{"formula": "monoclinic Pb3Sn2Se2Te3", "sg": "C2/m, monoclinic", "xc": "DFT (r2SCAN)", "bulk modulus [GPa]": 46}